* rhombohedral LaMg$_{3}$P$_{3}$ (#148): r²SCAN avg. Bader vol. (La) 22.2 Å^3, avg. Bader vol. (Mg) 6.7 Å^3, avg. Bader vol. (P) 41.5 Å^3
* cubic Na$_{6}$O$_{9}$S$_{2}$ (#225): r²SCAN avg. Bader vol. (Na) 8.9 Å^3, avg. Bader vol. (S) 3.5 Å^3, avg. Bader vol. (O) 17.7 Å^3
* orthorhombic HfNi$_{10}$Sr (#47): r²SCAN avg. Bader vol. (Sr) 16.0 Å^3, avg. Bader vol. (Hf) 13.5 Å^3, avg. Bader vol. (Ni) 12.9 Å^3
* rhombohedral Cu$_{2}$Hf$_{2}$Zn$_{15}$ (#166): r²SCAN avg. Bader vol. (Hf) 16.6 Å^3, avg. Bader vol. (Cu) 14.2 Å^3, avg. Bader vol. (Zn) 14.0 Å^3
* tetragonal ClO$_{4}$SSc (#129): r²SCAN avg. Bader vol. (Sc) 8.8 Å^3, avg. Bader vol. (S) 3.2 Å^3, avg. Bader vol. (Cl) 30.6 Å^3, avg. Bader vol. (O) 16.0 Å^3
* monoclinic C$_{7}$H$_{3}$KN$_{2}$O$_{6}$ (#15): r2SCAN+rVV10 avg. Bader vol. (K) 19.6 Å^3, avg. Bader vol. (C) 9.0 Å^3, avg. Bader vol. (O) 16.8 Å^3, avg. Bader vol. (N) 6.6 Å^3, avg. Bader vol. (H) 5.6 Å^3
* orthorhombic Cl$_{7}$CsNa$_{2}$Sn$_{2}$ (#44): r2SCAN+rVV10 avg. Bader vol. (Cs) 41.7 Å^3, avg. Bader vol. (Na) 9.3 Å^3, avg. Bader vol. (Sn) 21.8 Å^3, avg. Bader vol. (Cl) 34.2 Å^3
* monoclinic DyNa$_{3}$S$_{6}$Y$_{2}$ (#12): r²SCAN avg. Bader vol. (Na) 9.3 Å^3, avg. Bader vol. (Dy) 15.5 Å^3, avg. Bader vol. (Y) 14.3 Å^3, avg. Bader vol. (S) 33.2 Å^3
* LaMgCuIn (F-43m): r²SCAN avg. Bader vol. (La) 23.5 Å^3, avg. Bader vol. (Mg) 8.2 Å^3, avg. Bader vol. (Cu) 26.3 Å^3, avg. Bader vol. (In) 36.1 Å^3
* orthorhombic P$_{2}$Ra$_{2}$Zn (#72): r2SCAN+rVV10 avg. Bader vol. (Ra) 33.1 Å^3, avg. Bader vol. (Zn) 13.7 Å^3, avg. Bader vol. (P) 35.6 Å^3
* monoclinic PdSn$_{3}$Y$_{3}$ (#12): r²SCAN avg. Bader vol. (Y) 17.7 Å^3, avg. Bader vol. (Pd) 24.8 Å^3, avg. Bader vol. (Sn) 33.1 Å^3
* orthorhombic CoNi$_{2}$ (#63): r²SCAN avg. Bader vol. (Co) 10.3 Å^3, avg. Bader vol. (Ni) 10.7 Å^3